First-principles data

Calculations on gaseous Ir(acac)(cod) (name: (acetylacetonato)(1,5-cyclooctadiene)iridium) with G0W0@ωB97X-D3(BJ)//ωB97X-D3(BJ) (remark: not checked against measurements) yield an EB of occupied level 25 (numbered from the HOMO, degenerate levels grouped) of 16.6 eV, an EB of occupied level 26 (numbered from the HOMO, degenerate levels grouped) of 16.9 eV, an EB of occupied level 27 (numbered from the HOMO, degenerate levels grouped) of 17.7 eV, an EB of occupied level 28 (numbered from the HOMO, degenerate levels grouped) of 17.8 eV, an EB of occupied level 29 (numbered from the HOMO, degenerate levels grouped) of 19.2 eV and an EB of occupied level 30 (numbered from the HOMO, degenerate levels grouped) of 19.3 eV.
With G0W0@ωB97X-D3(BJ)//ωB97X-D3(BJ), we obtain for gaseous Pt(OH)(dmap) (name: (1-dimethylamino-2-propoxo)(hydroxo)platinum) (remark: not checked against measurements) an EB of occupied level 25 (numbered from the HOMO, degenerate levels grouped) of 28.9 eV, an EB of occupied level 26 (numbered from the HOMO, degenerate levels grouped) of 29.4 eV and an EB of occupied level 27 (numbered from the HOMO, degenerate levels grouped) of 30.2 eV.
With G0W0@ωB97X-D3(BJ)//ωB97X-D3(BJ), we obtain for gaseous Ga(NEtMe)2 (name: bis(ethylmethylamido)gallium) (remark: not checked against measurements) an EB of occupied level 25 (numbered from the HOMO, degenerate levels grouped) of 25.3 eV and an EB of occupied level 26 (numbered from the HOMO, degenerate levels grouped) of 27.3 eV.
Calculations on gaseous Ir(Me-amd)(cod) (name: (1,5-cyclooctadiene)(N,N'-dimethylacetamidinato)iridium) with G0W0@ωB97X-D3(BJ)//ωB97X-D3(BJ) (remark: not checked against measurements) yield an EB of occupied level 25 (numbered from the HOMO, degenerate levels grouped) of 21.7 eV, an EB of occupied level 26 (numbered from the HOMO, degenerate levels grouped) of 22.9 eV, an EB of occupied level 27 (numbered from the HOMO, degenerate levels grouped) of 23.8 eV, an EB of occupied level 28 (numbered from the HOMO, degenerate levels grouped) of 25.4 eV, an EB of occupied level 29 (numbered from the HOMO, degenerate levels grouped) of 26.4 eV and an EB of occupied level 30 (numbered from the HOMO, degenerate levels grouped) of 29.0 eV.